First-principles data

We ran r2SCAN+rVV10 on the reaction O(surface) + 2 HF(g) → 2 F(surface) + H2O(g) on initially bare amorphous HfO2 surface after substitution of 2 F for each of 2.5 O atoms per nm² (A = 1.20 nm² per surface cell) (remark: not checked against measurements; a rebuilt layer, which a real surface needn't reach; one patch of a glass that a learned potential made) and found that its mean reaction energy between zero coverage and this coverage is -2.48 eV and its mean differential reaction energy over the coverage step from 0.8 per nm² to this coverage is -2.18 eV.

When the reaction HF(g) → HF(surface, split or whole) on fluorinated wurtzite-phase ZnO(10-10) in a rearranged configuration with surface fluorine, at an adsorbed HF loading of 1.5/nm² (A = 1.34 nm² per surface cell) is calculated with RPBE//r2SCAN+rVV10 (remark: not checked against measurements; a rebuilt layer, which a real surface needn't reach), the mean reaction energy between zero coverage and this coverage is -0.73 eV and the mean differential reaction energy over the coverage step from 0.7 per nm² to this coverage is -0.92 eV.

We ran rev-vdW-DF2//r2SCAN+rVV10 on the reaction H(g) → H(surface) on initially bare diamond(100), with symmetric dimers (2×1), after adsorbing 4.0 H per nm² (1.01 nm² cell) (remark: r2SCAN+rVV10 missed its lab check on metals; r2SCAN+rVV10's magnetism here may be an artefact) and found that its mean reaction energy between zero coverage and this coverage is -4.38 eV.

When the reaction 1/2 O2(g) → O(surface) on O-adsorbed NiAl(110) (θ = 13.0 O/nm², initially adsorbate-free surface) (A = 0.92 nm² per surface cell) is calculated with rev-vdW-DF2//r2SCAN+rVV10 (remark: r2SCAN+rVV10 missed its lab check; a rebuilt layer, which a real surface needn't reach; r2SCAN+rVV10's magnetism here may be an artefact), the mean reaction energy between zero coverage and this coverage is -3.93 eV and the mean differential reaction energy over the coverage step from 8.7 per nm² to this coverage is -4.36 eV.

When the reaction HF(g) → HF(surface, split or whole) on rearranged F-containing amorphous Al2O3 after adsorption of 5.4 HF/nm² (A = 1.11 nm² per surface cell) is calculated with RPBE//r2SCAN+rVV10 (remark: not checked against measurements; a rebuilt layer, which a real surface needn't reach; one patch of a glass that a learned potential made), the mean reaction energy between zero coverage and this coverage is -0.77 eV and the mean differential reaction energy over the coverage step from 3.6 per nm² to this coverage is -0.52 eV.

We ran rev-vdW-DF2//r2SCAN+rVV10 on the reaction 1/2 O2(g) → O(surface) on 4H-SiC(0001), with one H on each top Si atom, after adsorbing 6.1 O per nm² (A = 0.98 nm² per surface cell) (remark: r2SCAN+rVV10 missed its lab check on metals; a rebuilt layer, which a real surface needn't reach; on the hexagonally stacked one of this polytype's two terraces; this coverage is unstable against its neighbours, or a lower structure was missed) and found that its mean reaction energy between zero coverage and this coverage is -3.65 eV and its mean differential reaction energy over the coverage step from 2.0 per nm² to this coverage is -3.78 eV.

When the reaction O(g) → O(surface) on O/Cu(110) with 11.2 O atoms nm⁻² adsorbed on the originally clean surface (A = 0.72 nm² per surface cell) is calculated with rev-vdW-DF2//r2SCAN+rVV10 (remark: r2SCAN+rVV10 missed its lab check; a rebuilt layer, which a real surface needn't reach; r2SCAN+rVV10's magnetism here may be an artefact), the mean reaction energy between zero coverage and this coverage is -4.77 eV.

When the reaction HCl(g) → HCl(surface, split or whole) on structurally rearranged amorphous SiO2 carrying free OH groups after adsorbing 4.1 HCl molecules per square nanometer (A = 1.45 nm² per surface cell) is calculated with rev-vdW-DF2//r2SCAN+rVV10 (remark: not checked against measurements; a rebuilt layer, which a real surface needn't reach; its edge-sharing tetrahedra may be unusually reactive; one patch of a glass that a learned potential made), the mean reaction energy between zero coverage and this coverage is -0.80 eV and the mean differential reaction energy over the coverage step from 2.8 per nm² to this coverage is -0.44 eV.

When the reaction O(surface) + 2 HBr(g) → 2 Br(surface) + H2O(g) on initially bare anatase TiO2(101), after replacing 0.9 O per nm² by 2 Br each (1.16 nm² cell) is calculated with rev-vdW-DF2//r2SCAN+rVV10 (remark: not checked against measurements), the mean reaction energy between zero coverage and this coverage is -0.89 eV.

We ran rev-vdW-DF2//r2SCAN+rVV10 on the reaction HF(g) → F(surface) + 1/2 H2(g) on F/Al(111) with 21.8 F atoms nm⁻² adsorbed on the originally clean surface (A = 0.83 nm² per surface cell) (remark: r2SCAN+rVV10 missed its lab check; a rebuilt layer, which a real surface needn't reach) and found that its mean reaction energy between zero coverage and this coverage is -1.86 eV.

We ran rev-vdW-DF2//r2SCAN+rVV10 on the reaction 1/2 H2(g) → H(surface) on initially bare TiN(100), after adsorbing 11.2 H per nm² (0.71 nm² cell) (remark: not checked against measurements; a rebuilt layer, which a real surface needn't reach) and found that its mean reaction energy between zero coverage and this coverage is 0.08 eV and its mean differential reaction energy over the coverage step from 8.4 per nm² to this coverage is 0.14 eV.

When the reaction H(surface) + HBr(g) → Br(surface) + H2(g) on Si(111) with one H on every top Si atom after H→Br exchange of 5.2 per nm² (A = 1.15 nm² per surface cell) is calculated with rev-vdW-DF2//r2SCAN+rVV10 (remark: r2SCAN+rVV10 missed its lab check on metals), the mean reaction energy between zero coverage and this coverage is -0.89 eV and the mean differential reaction energy over the coverage step from 2.6 per nm² to this coverage is -0.82 eV.

When the reaction 1/2 N2(g) → N(surface) on N/Ir(111) with 3.9 N atoms nm⁻² adsorbed on the originally clean surface (A = 0.76 nm² per surface cell) is calculated with r2SCAN+rVV10 (remark: this method missed its lab check), the mean reaction energy between zero coverage and this coverage is -0.25 eV and the mean differential reaction energy over the coverage step from 1.3 per nm² to this coverage is -0.18 eV.

We ran r2SCAN+rVV10 on the reaction 1/2 N2(g) → N(surface) on originally adsorbate-free Ge(100) with buckled dimer rows in p(2×2) order, with 9.4 N nm⁻² added by adsorption (A = 1.28 nm² per surface cell) (remark: this method missed its lab check on metals; a rebuilt layer, which a real surface needn't reach) and found that its mean reaction energy between zero coverage and this coverage is 0.06 eV and its mean differential reaction energy over the coverage step from 6.2 per nm² to this coverage is -0.05 eV.

When the reaction HCl(g) → HCl(surface, split or whole) on rearranged hydroxylated (OH-terminated) hexagonal La2O3(0001) surface at an adsorbed HCl coverage of 1.7 nm⁻² (A = 1.20 nm² per surface cell) is calculated with rev-vdW-DF2//r2SCAN+rVV10 (remark: not checked against measurements; a rebuilt layer, which a real surface needn't reach), the mean reaction energy between zero coverage and this coverage is -2.13 eV and the mean differential reaction energy over the coverage step from 0.8 per nm² to this coverage is -2.02 eV.

When the reaction NH2(surface) + 1/2 Cl2(g) → Cl(surface) + 1/2 N2(g) + H2(g) on NH2/NH-terminated β-Si3N4(0001) (6.0/6.0 per nm²) after swapping 2.0 NH2 per nm² for Cl (A = 1.50 nm² per surface cell) is calculated with HSE06//r2SCAN+rVV10 (remark: not checked against measurements), the mean reaction energy between zero coverage and this coverage is -0.33 eV.